With DFT-PBE, we obtain for trigonal NiPd₂Si₆ in P-3m1, #164 (on the lattice of Co2NiSi6) a nearest-neighbor distance averaged over all atoms of 2.290 Å and an average Pd-site bond length (8 nearest neighbors) of 2.364 Å.
With AM05, we obtain for hexagonal FeMnSb in P-62m, #189 a calculated band-gap energy of 0.00 eV.
Calculations on GaAl2BN4 in Pm (at 12 GPa) with GW (G0W0@PBE) yield a calculated E_g^dir of 5.108 eV.
With DFT-PBEsol, we obtain for rhombohedral NaNbO₃ in R3c, #161 (+2.4% biaxial strain in the (0001) plane, other dimensions held) a nearest-neighbor distance averaged over all atoms of 2.024 Å, a shortest bond length from Na to its first coordination sphere of 2.550 Å and a largest Na–ligand distance in the first coordination shell of 2.558 Å.
With HSEsol, we obtain for VSn2S6 in P-3m1 (at 2 GPa) a max. atomic spin moment m_s of 1.250 Bohr magnetons.
With PET-OMat-S (machine-learned potential), we obtain for HfMn6Sn4Ge2 in P6/mmm a second-order elastic constant C44 of 57.94 GPa, a VRH Poisson's ratio of 0.204, a longitudinal wave velocity of the polycrystalline aggregate of 4.721 km/s, a polycrystalline transverse sound velocity of 2.878 km/s and a Debye temperature from elastic wave velocities of 374.5 K.
Calculations on trigonal MoReS₂Se₂ in P3m1, #156 with DFT-PBE yield an electronic DOS g(E_F) of 0.520 states/eV per atom.
Calculations on rhombohedral HgSSeZn in R3m, #160 (+2% uniaxial strain along [11-20]) with DFT-PBEsol yield an average volume per atom of 24.0 Å³/atom.
With DFT-PBEsol, we obtain for A15 Mo₃Pt in Pm-3n, #223 (remark: doubtful: it includes the strain energy of another functional's geometry) a formation energy of -0.11 eV/atom.
Calculations on orthorhombic MoO₉W₂ in Cmmm, #65 with DFT-PBE yield a calculated band-gap energy of 0.28 eV.
With WC, we obtain for Fe2PtNi9 in P4/mmm a net magnetic moment μ of 0.93 Bohr magnetons per atom.
Calculations on hexagonal InS₃Sc in P6₃/mmc, #194 with DFT-PBEsol yield an average volume per atom of 22.7 Å³/atom.
With PET-OMAD-S (machine-learned potential), we obtain for rhombohedral ordered RuSn₀.₂₅Si₀.₇₅ in R3, #146 (remark: without LO-TO splitting) a highest phonon wavenumber at q = 0 (without LO–TO splitting) of 406 cm⁻¹.
With DFT-r2SCAN, we obtain for cubic perovskite O₃PbTi a formation energy of -2.56 eV/atom. Experiment gives O3PbTi (macedonite, P4mm) a formation enthalpy of -1198.7 kJ/mol (298.15 K).
With WC, we obtain for cubic CoPt in Pm-3m, #221 a D(E) averaged from about 0.2 eV below to about 0.2 eV above E_F of 1.699 states/eV per atom, a DOS spin polarization near E_F of -79.54 % and a max. atomic spin moment m_s of 1.888 Bohr magnetons. Experiment gives CoPt (CuAuI type, P4/mmm) an ordered moment of 1.6 μB (for Co, ordered).
With r²SCAN+D3(BJ), we obtain for rhombohedral CdCl₂ in R-3m, #166 a formation energy of -1.42 eV/atom. In experiments on CdCl2 (R-3m), the formation enthalpy is -389 kJ/mol (298 K).